Simulation summary

monoclinic Mo2HfO8 (C2/c, no. 15) by HSE → calculated smallest direct gap 4.45 eV
rhombohedral NbBa2TlO6 (R-3, no. 148) by G0W0 from r²SCAN, with spin-orbit coupling where it matters, averaged at 300 K, over all directions → average electron effective mass (G0W0) 0.35 m_0